Calculated properties

Task: estimate the DD-RSH-CAM result for gallium substituting for silicon (GaSi) in α-silicon nitride (at the 6c position, 4 × N at ⟨d⟩ = 1.73 Å) (remark: this charge state isn't settled).
Answer: distance from the Ga atom to its nearest neighbour, N (charge -3) 1.86 Å and displacement of the Ga atom from the lattice site (charge -3) 0.05 Å

Q: What does TASK give for an O vacancy with added N near the interface of amorphous SiO2 on amorphous InGaZnO4 (model 2) (2.3 Å into the amorphous InGaZnO4 from interface 1) (remark: one site in one model; the glass itself may hold the carrier; includes a wider rearrangement of the stack; the same calculation in HSE06 missed its lab check)?
A: The transition level above valence band of amorphous InGaZnO4 (+2/+1) is 0.65 eV.

Q: What does r2SCAN ΔSCF give for an In atom (neighbours O at 2.11, 2.16, 2.17, 2.19 and 2.30 Å; nearest metal Zn at 3.09 Å) in am-InGaZnO₄ (quenched, defect-free, sample ID 7) (remark: not checked against measurements; a learned potential made the glass)?
A: The core-level In 3d binding-energy shift (relative to its element's mean in the defect-free film) is 0.58 eV.

Task: estimate the RPBE + defect scattering theory result for ruthenium substituting for scandium (RuSc) in cubic scandium trialuminide (Pm3̄m, No. 221) (remark: not checked against measurements).
Answer: residual resistivity in the dilute limit 30.6 μΩ cm per at.%

Q: What does rev-vdW-DF2 give for SiHOH adsorbate on Ru/Si-terminated RuSi(110) in the CsCl structure?
A: The shortest bond from adsorbate Si to surface Ru is 2.26 Å, the shortest bond from adsorbate Si to surface Si is 2.73 Å, the shortest bond from adsorbate H to surface Ru is 1.69 Å, the O-H bond length within the adsorbate is 0.97 Å, the O-Si bond length within the adsorbate is 1.64 Å and the Si-H bond length within the adsorbate is 1.83 Å.

Q: What does r²SCAN give for a Zn atom (bonded to 4 O; 3.17 Å from the defect) (the higher in coupling of 2 such) at an O vacancy holding two H (charge +2; as one H on metal and a hydroxyl; the missing O was bonded to 3 In and 1 Zn; nearest metals Zn at 1.9 Å, In at 2.2 Å, In at 2.2 Å, In at 2.7 Å and Zn at 3.3 Å) in indium zinc oxide (amorphous, 1 In per 1 Zn) (remark: such values missed their lab check; a learned potential made the glass; the structure isn't a minimum in HSE06)?
A: The quadrupole coupling C_Q of ⁶⁷Zn is -14.0 MHz and the field-gradient asymmetry η is 0.83.

Q: What does PBEsol on HSE06 geometries give for an oxygen vacancy (VO) in B4 zinc(II) oxide (charge +1, spin 1/2, about C3v symmetry, nucleus: Zn with 3 O at 1.92 Å, 3.41 Å from the atom with the most spin) (remark: this charge is never the stable one)?
A: The quadrupole coupling eQVzz/h of ⁶⁷Zn is 50.4 MHz and the net spin on the atom (in its Voronoi cell) is 0.107 electrons.

Task: estimate the transition-state theory on PBE0-D3(BJ) result for the gas-phase reaction Ru(Me-amd)2(CO)2 + NH3 → Ru(NH2)(Me-amd)(CO)2 + HMe-amd (Me-amd: N,N'-dimethylacetamidinato) (remark: not checked against measurements; the saddle lies below the separated products; the reactants first form a complex; the barrier from the reactants' complex may be much higher).
Answer: log10 of the rate per molecule in s⁻¹ under 100 Pa of the co-reactant (200 °C) -3.3, log10 of the rate per molecule in s⁻¹ under 100 Pa of the co-reactant (300 °C) -1.1 and log10 of the rate per molecule in s⁻¹ under 100 Pa of the co-reactant (400 °C) 0.5